Calculated properties

The recoil ejection of SiF2 from the surface of α-cristobalite SiO2(101) with 4.9 F per nm², then modified (O replaced by 2 F: 0.6 per nm²) (single trajectory, 17.87 eV kick to the whole SiF2 group along the outward normal (2 Si-O surface bonds, Si 1.00 Å below the topmost atom), 1.63 nm² cell at 0 K, fragment taken as the kicked atoms with the ligands they carried, less any lost on the way) was studied in r2SCAN molecular dynamics, where its greatest force pulling the departing fragment back equals 9.84 eV/Å and its height of the departing fragment above its starting position at the greatest restoring force equals 1.08 Å.